Simulation summary

r2SCAN+rVV10 gives monoclinic TeS2 in #5 an elastic constant (C11) of 16.7 GPa, an elastic constant (C12) of 9.6 GPa, an elastic constant (C13) of 16.6 GPa, an elastic constant (C22) of 22.1 GPa, an elastic constant (C23) of 18.1 GPa and an elastic constant (C33) of 85.0 GPa.
r2SCAN meta-GGA gives orthorhombic PbB4O7 in #31 an elastic constant (C11) of 301 GPa, an elastic constant (C12) of 81.4 GPa, an elastic constant (C13) of 68.8 GPa, an elastic constant (C22) of 342 GPa, an elastic constant (C23) of 62.3 GPa and an elastic constant (C33) of 365 GPa.
r2SCAN meta-GGA gives rhombohedral Al8C3N4 in #166 an elastic constant (C11) of 342 GPa, an elastic constant (C12) of 139 GPa, an elastic constant (C13) of 71.7 GPa, an elastic constant (C33) of 409 GPa, an elastic constant (C44) of 107 GPa and an elastic constant (C14) of -5.9 GPa.
r2SCAN meta-GGA predicts that orthorhombic Sc5ZrIn2 in #55 has an elastic constant (C44) of 57.6 GPa, an elastic constant (C55) of 59.7 GPa and an elastic constant (C66) of 28.0 GPa.
r2SCAN meta-GGA gives monoclinic Ca3Zn7Ga4 in #12 an elastic constant (C46) of -7.4 GPa.
r2SCAN meta-GGA gives tetragonal Hf2FePtBi2 in #122 an elastic constant (C11) of 224 GPa, an elastic constant (C12) of 94.5 GPa, an elastic constant (C13) of 88.0 GPa, an elastic constant (C33) of 229 GPa, an elastic constant (C44) of 55.0 GPa and an elastic constant (C66) of 48.5 GPa.
r2SCAN meta-GGA predicts that SrCO3 in P21/m has an elastic constant (C46) of 6.4 GPa.
r2SCAN meta-GGA gives La3ONSe2 in C2/m an elastic constant (C11) of 120 GPa, an elastic constant (C12) of 38.4 GPa, an elastic constant (C13) of 34.2 GPa, an elastic constant (C22) of 127 GPa, an elastic constant (C23) of 50.6 GPa and an elastic constant (C33) of 98.4 GPa.
r2SCAN+rVV10 predicts that tetragonal Ag2ZnGeTe4 in #121 has an elastic constant (C11) of 59.3 GPa, an elastic constant (C12) of 41.5 GPa, an elastic constant (C13) of 42.4 GPa, an elastic constant (C33) of 65.8 GPa, an elastic constant (C44) of 20.5 GPa and an elastic constant (C66) of 21.7 GPa.
r2SCAN meta-GGA predicts that tetragonal Nb2MoFe in #123 has an elastic constant (C11) of 321 GPa, an elastic constant (C12) of 122 GPa, an elastic constant (C13) of 122 GPa, an elastic constant (C33) of 328 GPa, an elastic constant (C44) of 47.2 GPa and an elastic constant (C66) of 43.3 GPa.
r2SCAN meta-GGA gives orthorhombic HfCoCu in #63 an elastic constant (C11) of 245 GPa, an elastic constant (C12) of 139 GPa, an elastic constant (C13) of 155 GPa, an elastic constant (C22) of 251 GPa, an elastic constant (C23) of 131 GPa and an elastic constant (C33) of 237 GPa.
r2SCAN meta-GGA predicts that rhombohedral Pt3Au2Ga2 in #166 has an elastic constant (C11) of 221 GPa, an elastic constant (C12) of 190 GPa, an elastic constant (C13) of 126 GPa, an elastic constant (C33) of 181 GPa, an elastic constant (C44) of 31.9 GPa and an elastic constant (C14) of -5.0 GPa.